DFT results

- Sr2GeS4 (space group P21/m): PBEsol E_form -1.5 eV/atom
- RuCoSi (space group P4/nmm): SevenNet-l3i5 (machine-learned potential) (remark: without LO-TO splitting) highest Γ-point phonon frequency 436 cm^-1